Compound & Symmetry & System & Theory & Remark & Result \\
\hline
Ba2RhZnSe6 & Fm-3m, no. 225 & - & r2SCAN & doubtful & density of states within about 0.2 eV of the Fermi level 0.792 states/eV per atom \\
Ti2NbSb & P4/mmm & on the lattice of Hf2NbSb & r2SCAN & - & density of states within about 0.2 eV of the Fermi level 0.895 states/eV per atom; mean Fermi velocity 2.883 10⁵ m/s \\
Pt3Al & Pm-3m, no. 221 & +2% biaxial strain in the (111) plane, other dimensions held & PBEsol & - & density of states within about 0.2 eV of the Fermi level 0.697 states/eV per atom; mean Fermi velocity 3.756 10⁵ m/s; energy relative to the unstrained cell 18.56 meV/atom; mean in-plane stress, positive in tension 10.41 GPa \\
TiRuAl5 & P4/mmm, no. 123 & -1% biaxial strain in the (001) plane & rMS-RPBEl & - & density of states within about 0.2 eV of the Fermi level 0.389 states/eV per atom; energy relative to the unstrained cell 2.183 meV/atom; mean in-plane stress, positive in tension -2.129 GPa \\
LaPd6Bi & P4/mmm, no. 123 & - & PBEsol & - & density of states within about 0.2 eV of the Fermi level 0.288 states/eV per atom; shear modulus (Hill average) 49.56 GPa; Young's modulus (Hill average) 133.2 GPa; elastic constant C11 198.1 GPa; elastic constant C12 108.2 GPa; elastic constant C13 118.7 GPa \\
Hf2TiTe6 & C2/m, no. 12 & - & LDA & - & density of states within about 0.2 eV of the Fermi level 0.364 states/eV per atom \\
La2Cr2CSi2 & I4/mmm, no. 139 & - & HSE06 & - & density of states within about 0.2 eV of the Fermi level 0.307 states/eV per atom \\
Ru4Cu3Al3 & Cm, no. 8 & - & PBEsol & - & density of states within about 0.2 eV of the Fermi level 0.868 states/eV per atom \\
Sc3Sn & Pm-3m, no. 221 & - & HSEsol & - & density of states within about 0.2 eV of the Fermi level 1.691 states/eV per atom; mean Fermi velocity 2.532 10⁵ m/s; shear modulus (Hill average) 13.65 GPa; Young's modulus (Hill average) 38.59 GPa; elastic constant C11 74.98 GPa; elastic constant C12 74.19 GPa \\
CaLaSn4 & F-43m, no. 216 & - & HSE06 & doubtful & density of states within about 0.2 eV of the Fermi level 0.749 states/eV per atom \\
CaRh3Ge2 & P6/mmm, no. 191 & -2% uniaxial strain along [0001] & HISS & doubtful: differences from other cells or methods may come from unequal k-meshes, smearings or other settings & density of states within about 0.2 eV of the Fermi level 0.247 states/eV per atom \\
AmOBr & - & sheet & TM & doubtful & density of states within about 0.2 eV of the Fermi level 1.348 states/eV per atom; spin polarisation near the Fermi level 100 % \\
Au4Zn4Ge & I4/mmm, no. 139 & on the lattice of Au4Ag4Ge & LDA & - & density of states within about 0.2 eV of the Fermi level 0.279 states/eV per atom \\
Mo2CrTaN4 & P-3m1 & - & PBEsol & - & density of states within about 0.2 eV of the Fermi level 0.452 states/eV per atom; shear modulus (Hill average) 229.0 GPa; Young's modulus (Hill average) 569.1 GPa; elastic constant C11 634.0 GPa; elastic constant C12 223.7 GPa; elastic constant C13 204.4 GPa \\
Sc4InGaC2 & R-3m, no. 166 & - & HSE06 & - & density of states within about 0.2 eV of the Fermi level 0.258 states/eV per atom \\
HgCu5 & P4/mmm, no. 123 & - & HSE06 & - & density of states within about 0.2 eV of the Fermi level 0.237 states/eV per atom \\